Simulation summary

amorphous InGaZnO4 (cooled at 270 K/ps), Zn atom (bonded to 3 O and 1 H; to 4 O without the defect; 1.76 Å from the defect) at an O vacancy holding one H (charge +1; as H on metal; the missing O was bonded to 1 In and 3 Zn; nearest metals Zn at 1.9 Å, Zn at 1.9 Å, Zn at 2.3 Å, In at 2.4 Å and Ga at 3.6 Å) by LAK on r2SCAN geometries (remark: such values missed their lab check; a learned potential made the glass) → electric quadrupole interaction constant C_Q(⁶⁷Zn) 19.7 MHz
amorphous 3:1:2 indium-gallium-zinc oxide, Zn atom (bonded to 4 O; 3.55 Å from the defect) at interstitial H (charge +1; as a hydroxyl; nearest metals In at 2.6 Å, In at 2.7 Å, In at 2.8 Å, Ga at 2.8 Å and In at 2.9 Å) by LAK on r2SCAN geometries (remark: such values missed their lab check; a learned potential made the glass; the sign means little, as η is near 1) → electric quadrupole interaction constant C_Q(⁶⁷Zn) 22.8 MHz